Simulation summary

- otherwise H-covered 4H-SiC(0001), reaction SiCl2(g) + CH3* → CH2(SiHCl2)* (insertion in a surface bond) at a surface Si atom, a neighbouring Si bears H, 0.98 nm² cell: transition-state theory on ωB97M-V//r²SCAN+rVV10 with a CCSD(T) cluster correction (remark: not checked against measurements) log10 of the gas-surface reaction rate in s⁻¹ per free site at a reactant gas pressure of 1 Torr and 1100 °C -4.8, log10 of the gas-surface reaction rate in s⁻¹ per free site at a reactant gas pressure of 1 Torr and 1350 °C -3.7, log10 of the gas-surface reaction rate in s⁻¹ per free site at a reactant gas pressure of 1 Torr and 1600 °C -2.8
- Co(CO)3(NO)/Si-terminated CoSi2(111) with an Co precoverage of 2.7 nm⁻², lateral cell area: 1.12 nm²: RPBE//rev-vdW-DF2 (remark: the same calculation in rev-vdW-DF2 missed its lab check on clean surfaces; an adsorbed state may be short-lived; it may split as it lands) adsorbate binding energy (negative = attractive) -0.65 eV
- SiF3-OSiH3 + OH⁻ + N(CH3)4⁺ reaction (aqueous, Si-O cleavage, SiO2 cluster model), 3 additional explicit water molecules, 1 M preassociated etchant, associative pathway: r²SCAN-D4/SMD//B3LYP-D4 (remark: this method missed its lab check) Gibbs free energy of the fourth transition state (Si-O bond cleavage) relative to the separated reactants at 25 °C -20.2 kJ/mol, relative Gibbs energy of the post-reaction complex (25 °C, separated reactants as zero) -73.9 kJ/mol
- O-precovered Ru(0001) (0.25 ML, hcp sites, 2×2), Cl atom (bonded to 3 Ru of the surface; one of 2 alike) of reacted GaCl3 (split into ClGa (on Ru) and 2 × Cl (on Ru)), at a coverage of 0.99/nm²: r²SCAN ΔSCF on r²SCAN+rVV10 geometries (remark: its lab check passed, but had no case like this; other products may be lower) E_B(Cl 2p3/2) (E_F = 0, calibrated to one experimental line) 198.62 eV